| compound | system | functional | remark | result |
|---|---|---|---|---|
| bare rutile TiO2(110) | ligand transfer O* + SO2Cl2 → O-SO2Cl* + Cl*, which hands Cl to a top Ti atom (originally bonded to 5 O), 1.15 nm² cell | HSE06-D3(BJ)//r2SCAN+rVV10 | not checked against measurements; sensitive to the slab's thickness | reactant adsorption energy before reaction (negative means binding) -1.08 eV; E(product) − E(separated reactants) -2.57 eV |
| pristine amorphous Al2O3 | etch step HCl(g) → Cl (on 1 Al) + H (on 1 O) (HCl splitting its H-Cl bond, starting over Al and O), 1.11 nm² cell | rev-vdW-DF2//r2SCAN+rVV10 | not checked against measurements; one patch of a glass that a learned potential made | E_ads of the reactant (negative if bound) -0.55 eV; E(product) − E(separated reactants) -2.20 eV |
| amorphous Si3N4 terminated with 4.3 F atoms and 4.3 NH groups per nm² | etch step (*N)2SiF2 + CF4(g) → (*N)SiF3 + *N(CF3) (CF4 breaking the Si-N back bond; once the site has reacted with 1 HF), at the Si that starts bonded to F at 1.58, F at 1.58, N at 1.72 and N at 1.74 Å, whose 1.72 Å bond breaks, 1.16 nm² cell | RPBE//r2SCAN+rVV10 | not checked against measurements; one patch of a glass that a learned potential made; one site of one small amorphous model; the surface is metastable, as it has a lower form | E_ads of the reactant (negative if bound) 0.15 eV |
| hydrogen-terminated germanium (111) with one Ge-H bond per top-layer atom | etch step (*Ge)SiH2F + H2O(g) → *GeH + SiH2F(OH)(g) (H2O breaking the last Si-Ge back bond), 1.25 nm² cell | rev-vdW-DF2//r2SCAN+rVV10 | not checked against measurements | E_ads of the reactant (negative if bound) -0.28 eV; reaction energy ΔEr (free reactants → free products) -0.62 eV; ΔE (separated reactants → adsorbed products) -0.82 eV; E_des of the gaseous product 0.20 eV |
| hydroxylated monoclinic ZrO2(001) surface with a bridging OH density of 7.5 nm⁻² | reaction O-H* + MoO2Cl2 → O-MoO2Cl* + HCl (first ligand exchange), 1.07 nm² cell | HSE06-D3(BJ)//r2SCAN+rVV10 | not checked against measurements | reactant adsorption energy (negative if bound) -2.23 eV; net reaction energy including product desorption, from separated reactants to separated products -1.43 eV; ΔE_rxn from the separated reactants to the adsorbed products, prior to desorption -1.71 eV; ΔE_des of the gaseous product 0.28 eV |
| Si(111):Cl | reaction SiH2(g) + Cl* → SiH2Cl* (insertion in a surface bond) at a surface Si atom, 1.15 nm² cell | r2SCAN+rVV10 | not checked against measurements; a structure isn't fully relaxed; other bonds change too | reactant adsorption energy (negative if bound) -0.71 eV |
| clean Si(001)-2×1, with one Sb atom just under the site | reaction SiH2Cl2(g) → SiHCl2* + H* (dissociative adsorption) at the two atoms of one dimer (bare Si and bare Si), 2.36 nm² cell | RPBE//r2SCAN+rVV10 | not checked against measurements | reactant adsorption energy (negative if bound) 0.17 eV; energy of the product relative to the separated reactants -1.42 eV |
| hydroxylated m-HfO2(-111) (2.3 terminal OH nm⁻², 2.3 bridging OH nm⁻²) | reaction O-H* + Ru(EtCp)(dmpd) → O-Ru(EtCp)* + Hdmpd (first ligand exchange; dmpd = 2,4-dimethylpentadienyl), 1.31 nm² cell | HSE06-D3(BJ)//r2SCAN+rVV10 | not checked against measurements | reactant adsorption energy (negative if bound) -1.30 eV; net reaction energy including product desorption, from separated reactants to separated products 1.13 eV; reaction energy at the most stable site found, from separated reactants to separated products 0.01 eV; ΔE_rxn from the separated reactants to the adsorbed products, prior to desorption -0.53 eV; ΔE_des of the gaseous product 1.66 eV |
| otherwise H-terminated Si(110) | reaction AsH3(g) → AsH2* + H* (dissociative adsorption; AsH2 goes to the Si atom and H to the Ge atom) at two bonded surface atoms (bare Si and bare Ge), 1.25 nm² cell | RPBE//r2SCAN+rVV10 | not checked against measurements | reactant adsorption energy (negative if bound) -0.13 eV; energy of the product relative to the separated reactants -1.31 eV |
| a-SiO2, surface OH number density = 4.1 per nm² | etch step (*O)3SiF + H2O(g) → (*O)2SiF(OH) + *OH (H2O breaking the Si-O back bond), at a site where one Si atom starts bonded to F at 1.59, O at 1.60, O at 1.63, O at 1.63 Å, 1.45 nm² cell | ωB97M-V//r2SCAN+rVV10 | not checked against measurements; one patch of a glass that a learned potential made; one site of one small amorphous model; the reference surface relaxed to a lower form; the surface is metastable, as it has a lower form | reactant adsorption energy before reaction (negative means binding) -0.72 eV; E(product) − E(separated reactants) -1.16 eV; reaction energy relative to the separated reactants, at the most favorable site found -1.25 eV |
| 4H-polytype SiC, (000-1) surface with bilayer steps, remaining dangling bonds terminated by H | reaction Al(CH3)3(g) → Al(CH3)2* + CH3* (dissociative adsorption; Al(CH3)2 goes to the C atom and CH3 to the Si atom) at an atom of a step's edge and a top atom bonded to it (bare Si and bare C), 2.62 nm² cell | r2SCAN+rVV10 | not checked against measurements | reactant adsorption energy (negative if bound) -1.67 eV; energy of the product relative to the separated reactants -3.28 eV |
| 6-fold site of α-AlF3(01-12) | ligand transfer F* + GeCl4 → Cl* + GeFCl3, which hands Cl to a top Al atom (originally bonded to 6 F), 1.92 nm² cell | RPBE//r2SCAN+rVV10 | not checked against measurements | reactant adsorption energy before reaction (negative means binding) 0.33 eV; reaction energy ΔE = E(separated products) − E(separated reactants) 0.51 eV; ΔE_rxn (separated reactants → adsorbed products, before desorption) 0.34 eV; energy change on desorption of the gaseous product 0.17 eV |
| bare cubic TaN(100), distorted | etch step *NH + HCl(g) → Cl (on 1 Ta) + *NH-H (HCl splitting its H-Cl bond; once the site has reacted with 1 HCl), 1.54 nm² cell | r2SCAN+rVV10 | not checked against measurements; the ideal slab's distortion is peculiar to this cell | reactant adsorption energy before reaction (negative means binding) -0.37 eV; E(product) − E(separated reactants) -2.46 eV |
| (110)-oriented tantalum with a clean surface | etch step HF(g) → F (on 3 Ta) + H (on 3 Ta) (HF breaking its H-F bond), 1.23 nm² cell | rev-vdW-DF2//r2SCAN+rVV10 | not checked against measurements | reactant adsorption energy before reaction (negative means binding) -0.30 eV; E(product) − E(separated reactants) -2.82 eV |
| bare (10-10) face of hexagonal wurtzite ZnO | ligand transfer O* + SO2Cl2 → O-SO2Cl* + Cl*, which hands Cl to a top Zn atom (originally bonded to 3 O), 1.34 nm² cell | rev-vdW-DF2//r2SCAN+rVV10 | not checked against measurements | reactant adsorption energy before reaction (negative means binding) -0.58 eV; E(product) − E(separated reactants) -2.63 eV |
| amorphous-state AlOF | ligand transfer F* + AlCl(CH3)2 → CH3* + AlFCl(CH3), which hands CH3 to a top Al atom (originally bonded to 4 F and 2 O), 1.39 nm² cell | RPBE//r2SCAN+rVV10 | not checked against measurements; one site of one small amorphous model; other bonds change too; the starting site has a lower form | reactant adsorption energy before reaction (negative means binding) -1.09 eV |